Within RPBE, Co at the coincidence interface of Cu(111) with Ta-terminated WC-type TaN(0001) (one solute atom per 0.66 nm², matched at 4:3 surface cells, rotated by 30°, TaN strained by -0.6% and -0.6%) (remark: not checked against measurements; an idealized interface, with no sites tried inside the TaN) is found to have a segregation energy from a substitutional site in bulk Cu (negative if bound) (most stable site) of -0.50 eV.

Within r²SCAN, S solute at the Σ3 (111)[11̄0] STGB in fcc Cu (one solute atom per 0.66 nm²) (remark: this method missed its lab check) is found to have a segregation energy from a substitutional site in bulk Cu (negative if bound) (most stable site) of -0.01 eV.

Bi at the coincidence interface of Cu(111) with O-terminated α-Al2O3(0001) (substituting on the most open Cu site, one solute atom per 0.72 nm², matched at 13:4 surface cells, rotated by 13.9°, Al2O3 strained by -4.2% and -4.2%) was studied in r²SCAN (remark: not checked against measurements; an idealized interface, with no sites tried inside the Al2O3; the host has moments that may be an artifact), where its segregation energy from a substitutional site in bulk Cu (negative if bound) equals -0.43 eV.

Within r²SCAN, interfacial In in the Cu(111)/Ti-TiN(111) coincidence interface (Ti-terminated TiN) (substituting for Cu 1.1 Å from the interface plane, one solute atom per 0.66 nm², matched at 4:3 surface cells, rotated by 30°, TiN strained by -2.4% and -2.4%) (remark: not checked against measurements; an idealized interface, with no sites tried inside the TiN) is found to have a segregation energy from a substitutional site in bulk Cu (negative if bound) of -0.15 eV.

cobalt at the coincidence interface joining the (111) face of copper to the tantalum-terminated (0001) face of trigonal Ta₂N (substituting on the most open Cu site, one solute atom per 0.72 nm², matched at 13:9 surface cells, rotated by 13.9°, Ta2N strained by -1.2% and -1.2%) was studied in r²SCAN (remark: not checked against measurements; an idealized interface, with no sites tried inside the Ta2N), where its segregation energy from a substitutional site in bulk Cu (negative if bound) equals -0.25 eV.

Au at the Cu(111)/bcc Ta(110) coincidence interface (one solute atom per 0.78 nm², matched at 14:10 surface cells, rotated by 10.2°, Ta strained by 3.1% and -2.7%) was studied in RPBE (remark: not checked against measurements; an idealized interface, with no sites tried inside the Ta), where its segregation energy from a substitutional site in bulk Cu (negative if bound) (most stable site) equals -0.38 eV.

Mg segregated to the coincidence interface between Cu(111) and Ru(0001) (one solute atom per 0.72 nm², matched at 13:12 surface cells, rotated by 16.1°, Ru strained by -2.7% and -2.7%) was studied in RPBE (remark: not checked against measurements; an idealized interface, with no sites tried inside the Ru), where its segregation energy from a substitutional site in bulk Cu (negative if bound) (most stable site) equals -0.22 eV.